Fe6Ge6Mn (space group P6/mmm) (-2% strain applied along the [11-20] axis) was studied in DFT-r2SCAN, where its volume equals 13.4 Å³/atom. Within DFT (LDA), Cd2HgMgTe4 (space group P3m1) (P3m1-type order, 30% pairs of dissimilar atoms) is found to have a volume of 33.3 Å³/atom.